DFT results

CoMgLiB6 (Pmma) | GGA-PBEsol | volume per atom 8.2 Å³/atom
Na2K2O (P63/mmc), no spin | r2SCAN meta-GGA | volume per atom 38.8 Å³/atom